Relaxed structures from a DFT study of these cases:
- tris(methylcyclopentadienyl)yttrium adsorbed on a full inhibitor layer of (dimethylamino)trimethylsilane (bound by SiMe3(NMe2) + H* → SiC3H9* + C2H7N; 2.5 per nm²) on amorphous HfO2 with 6.7 OH per nm²
- the reaction O-H* + Y(MeCp)3 → O-Y(MeCp)2* + MeCpH (Y(MeCp)3 = tris(methylcyclopentadienyl)yttrium) at a full inhibitor layer of (dimethylamino)trimethylsilane (bound by SiMe3(NMe2) + H* → SiC3H9* + C2H7N; 2.5 per nm²) on amorphous HfO2 with 6.7 OH per nm²
- the reaction O-[C3H9Si]* + Y(MeCp)3 → O-Y(MeCp)2* + [C3H9Si]MeCp (Y(MeCp)3 = tris(methylcyclopentadienyl)yttrium) at a full inhibitor layer of (dimethylamino)trimethylsilane (bound by SiMe3(NMe2) + H* → SiC3H9* + C2H7N; 2.5 per nm²) on amorphous HfO2 with 6.7 OH per nm²
- tris(methylcyclopentadienyl)yttrium adsorbed on a full inhibitor layer of (dimethylamino)trimethylsilane (bound by SiMe3(NMe2) + H* → SiC3H9* + C2H7N; 2.5 per nm²), less one molecule per cell, on amorphous HfO2 with 6.7 OH per nm²
- the reaction O-H* + Y(MeCp)3 → O-Y(MeCp)2* + MeCpH (Y(MeCp)3 = tris(methylcyclopentadienyl)yttrium) at a full inhibitor layer of (dimethylamino)trimethylsilane (bound by SiMe3(NMe2) + H* → SiC3H9* + C2H7N; 2.5 per nm²), less one molecule per cell, on amorphous HfO2 with 6.7 OH per nm²
- the reaction O-[C3H9Si]* + Y(MeCp)3 → O-Y(MeCp)2* + [C3H9Si]MeCp (Y(MeCp)3 = tris(methylcyclopentadienyl)yttrium) at a full inhibitor layer of (dimethylamino)trimethylsilane (bound by SiMe3(NMe2) + H* → SiC3H9* + C2H7N; 2.5 per nm²), less one molecule per cell, on amorphous HfO2 with 6.7 OH per nm²

They can include metastable forms and reference structures, such as a clean host or a free molecule. Learned potentials proposed many of the starting structures, and made any amorphous part.

A slab (C15H35Hf28O63SiY), relaxed in r2SCAN+rVV10 with the first 49 atoms held:
143
Lattice="11.0452 0 0 -0.3012 10.8186 0 0 0 32.5" pbc="T T F"
H 3.936 6.808 6
O 4.147 7.473 6.655
H 0.503 1.544 7.021
H 2.618 3.776 7.005
O 1.034 0.885 7.479
O 1.971 3.436 7.627
H 6.892 8.544 7.691
O 1.544 9.102 7.869
O 9.528 8.735 8.066
Hf 3.057 7.979 8.209
H 4.377 10.627 8.22
O 2.018 6.307 8.3
O 4.565 9.685 8.312
O 6.901 8.257 8.61
Hf -0.088 9.996 8.559
O 10.165 4.413 8.75
Hf 2.333 1.742 8.914
O 4.261 1.958 8.916
Hf 1.026 4.792 8.981
H 6.879 6.044 8.958
O 9.872 0.572 9.287
O 6.962 5.309 9.578
O 7.571 2.533 9.751
Hf 8.725 8.243 9.782
O 1.72 0.124 9.932
Hf 5.617 9.168 10.042
O 1.548 3.061 10.13
Hf 8.717 4.309 10.109
O 3.958 7.954 10.117
Hf 5.618 2.347 10.356
O 9.403 6.454 10.389
O 10.53 9.066 10.431
O 5.564 0.263 10.567
Hf 8.797 1.012 10.78
O 7.66 9.826 10.836
O 0.983 5.385 10.872
O 5.046 4.194 10.951
O 6.887 7.56 10.973
O 9.74 2.813 11.216
Hf 6.206 5.764 11.69
O 1.466 8.172 11.661
Hf 0.733 10.249 11.7
Hf -0.152 6.857 11.828
Hf 0.517 3.438 11.92
O 7.726 4.499 11.956
O 4.279 2.079 12.061
O 6.846 1.814 12.203
Hf 3.387 7.977 12.179
O 5.192 9.052 12.168
O 9.936 0.156 12.273
O 0.963 1.463 12.321
O 4.183 6.112 12.332
Hf 5.151 0.302 12.636
O 10.29 5.039 12.588
O 2.801 10.172 12.555
Hf 7.391 8.706 12.739
Hf 4.027 4.022 12.756
O 9.401 8.083 12.777
O 2.109 3.8 13.155
O 6.738 6.87 13.47
O 6.688 10.459 13.485
Hf 7.456 3.116 13.625
O 5.735 4.202 13.683
O 0.447 9.887 13.72
O 0.375 6.876 13.916
Hf 10.786 1.061 13.985
O -0.068 3.156 14.202
O 3.024 8.087 14.226
O 8.858 1.732 14.273
O 4.424 0.174 14.538
Hf 10.199 5.156 14.57
Hf 10.162 8.578 14.748
O 8.251 4.681 14.823
O 7.958 8.762 14.815
Hf 2.238 10.077 14.759
O 1.583 1.196 15.041
O 3.173 5.114 15.021
Hf 7.927 0.116 15.138
O 6.559 1.837 15.11
H 5.746 4.841 15.115
Hf 1.854 3.329 15.182
Hf 7.363 6.699 15.365
Hf 1.963 6.77 15.365
O 9.643 10.509 15.388
O 3.854 2.777 15.556
O 9.406 6.831 15.617
O 0.738 5.069 15.769
O 1.001 8.594 15.855
O 5.852 5.302 16.01
Hf 4.957 1.23 16.145
H 10.053 3.044 16.663
O 6.34 7.852 16.693
O 3.133 10.596 16.723
O 6.269 10.609 16.688
H 6.183 9.632 16.847
H 0.077 1.683 17.032
Hf 4.104 4.558 16.956
H 6.429 3.113 17.093
O 3.144 6.539 17.101
H 5.541 7.462 17.066
O 2.212 3.581 17.305
C 10.632 2.567 17.457
O 5.618 2.823 17.539
H 2.602 10.465 17.513
H 8.275 4.103 17.649
H -0.043 5.96 17.972
H 3.05 6.84 18.008
H 9.915 2.189 18.186
Si 0.881 3.637 18.317
H 7.022 6.357 18.425
C 8.093 4.414 18.67
O 4.372 4.825 18.841
C 0.374 5.368 18.786
C 7.459 5.608 19.068
H 1.251 5.886 19.189
H 6.248 0.375 19.344
H 3.683 1.213 19.437
H 10.673 5.324 19.583
H 1.536 1.738 19.828
Y 5.842 3.603 19.771
C 8.496 3.724 19.845
C 1.286 2.795 19.921
H 9.021 2.783 19.899
C 5.792 0.962 20.131
C 4.449 1.401 20.178
H 2.13 3.313 20.375
C 7.457 5.648 20.48
H 0.433 2.883 20.601
C 8.122 4.495 20.966
H 7.064 6.451 21.089
C 6.437 1.422 21.3
C 4.278 2.139 21.372
H 7.468 1.235 21.567
H 3.356 2.561 21.741
C 5.507 2.152 22.074
C 8.533 4.239 22.38
H 8.652 3.173 22.579
H 9.497 4.716 22.584
H 7.817 4.641 23.097
C 5.699 2.69 23.461
H 5.511 3.765 23.532
H 6.71 2.506 23.821
H 5.011 2.201 24.155
